Calculated properties

## BaRhAl4Si2 (P4/mmm, no. 123)
rev-vdW-DF2 results
density of electronic states g(E) within roughly 0.2 eV on either side of the Fermi level: 0.248 states/eV per atom

## HfZrMn2Fe2P4 (C222, no. 21)
r²SCAN results
V/N: 12.8 Å^3/atom

## Zn2BiSbO6 (R-3, no. 148)
GGA-PBEsol results
harmonic average of the effective mass of holes over crystal directions: 1.297 m_0
G_VRH: 53.69 GPa
Young's modulus (Voigt–Reuss–Hill average): 142.8 GPa
elastic stiffness constant C11: 253.8 GPa
elastic stiffness constant C12: 120.6 GPa

## HfSiC2 (P6_3mc, no. 186)
GGA-PBEsol results
remark: doubtful
static k value: 18.8

## Sn3Ge3Se2Te4 (Cm), at 4.5 GPa
PBE0 results
theoretical direct gap Eg,dir: 0.676 eV

## Ru2IrNi2Al5 (P4mm, no. 99), +3% uniaxial strain along [100], other dimensions held
HSE results
theoretical band gap: 0.00 eV

## MgYAlGe2 (P3m1, no. 156)
HSE results
V/N: 21.8 Å^3/atom

## AgIn2AlF6 (Fm-3m, no. 225)
rMS-RPBEl results
CBM effective mass: 0.59 m_0

## SC16 GaAs
r²SCAN results
length of lattice vector a: 6.961 Å
mass per unit volume: 5.696 g/cc
average nearest-neighbor distance: 2.413 Å
minimum first-shell distance around As: 2.413 Å
longest As bond length in the first coordination shell: 2.512 Å
lab value: GaAs (cubic, F-43m): density 5.31 g/cm³ (298 K)

## HfTiAu2 (P4mm), at 2.5 GPa
GGA-PBEsol results
V/N: 17.4 Å^3/atom

## VTiSi (I4/mmm)
MACE-MPA-0 (machine-learned potential) results
formation energy: -0.42 eV atom⁻¹

## Ag2Zn2AlGaSe6 (P1, no. 1)
PET-MAD-S 1.6 (machine-learned potential) results
bulk modulus B: 55 GPa

## SrCaTe2 (R-3m, no. 166)
r²SCAN results
frequency of the lowest Γ-point optical mode (negative values denote imaginary frequencies): 86.42 cm⁻¹
directionally averaged lattice thermal conductivity κL at 300 K: 6.052 W/(m·K)
lattice thermal conductivity κ⊥ (normal to c) at 300 K: 5.928 W/(m·K)
lattice contribution to the c-axis thermal conductivity at 300 K: 6.298 W/(m·K)
isotropic average of the lattice thermal conductivity tensor at 300 K in the absence of isotopic disorder: 6.258 W/(m·K)

## tetragonal MoO2
SCAN+rVV10 results
magnetic moment: 0.67 μB per atom

## SnGeN2 (P63/mmc)
PET-OMat-S (machine-learned potential) results
V/N: 14.1 Å^3/atom

## RbRhS2 (R-3m)
SevenNet-0 (machine-learned potential) results
V/N: 22.0 Å^3/atom